[DFT-HSE06] Ga3AlPAs3 [P3m1, #156], under biaxial strain of +1% in the (0001) plane: V/N = 22.7 Å³ per atom
[rVV10] InAl3P3As [P3m1]: formation energy from the elements = -0.49 eV atom⁻¹
[rVV10] Cu2Bi2O2SSe [P4mm, #99], uniaxial strain ∥ [001]: -1.2% (remark: without LO-TO splitting): highest phonon wavenumber at q = 0 (without LO–TO splitting) = 405 cm-1
[rev-vdW-DF2] Ca3W2N6 [I4/mmm, #139]: V/N = 13.5 Å³ per atom
[AM05] TiRh2Al3 [P4/mmm, #123]: average DOS within approximately ±0.2 eV of the Fermi level = 0.412 states/eV per atom
[DFT-r2SCAN] BiSbGeO5 [Cm, #8], uniaxial strain ∥ [001]: +0.8%: wavenumber of the lowest-lying optical phonon at the Brillouin zone centre (negative if imaginary) = 19.72 cm-1, mean high-frequency relative permittivity = 4.699, direction-averaged n(0) = 2.168
[DFT-HSE06] HfZrRu2Sb2 [P-4m2, #115], uniaxial strain ∥ [110]: +1.2%: V/N = 20.7 Å³ per atom
[DFT-HSE06] LaZn3Al [I4mm, #107]: V/N = 20.2 Å³ per atom